Calculated properties

Crystal, Space group, Case, Method, Remark, Result
Ti2N, P42/mnm, "dissolved Ge, rich limits set by the pure elements or spontaneous vacancies, ignoring other compounds", RPBE on r2SCAN geometries, the same calculation in r2SCAN missed its lab check; this route is in doubt, "equilibrium activation energy for diffusion by the Ti vacancy mechanism, relative to its most stable site (Ti-rich limit) 6.54 eV; N-rich equilibrium activation enthalpy of diffusion via V_Ti, with its most stable site as the zero of energy 3.06 eV"
Si2Ti, No. 70, "dissolved Ni, chemical-potential range limited by precipitation of the pure elements or by vacancies forming spontaneously, without other compounds as competing phases", optB86b-vdW on r2SCAN geometries, the same calculation in r2SCAN missed its lab check; this route is in doubt, "equilibrium activation energy for diffusion by the Ti vacancy mechanism, relative to its most stable site (Ti-rich limit) 9.29 eV; Si-rich equilibrium activation enthalpy of diffusion via V_Ti, with its most stable site as the zero of energy 5.82 eV"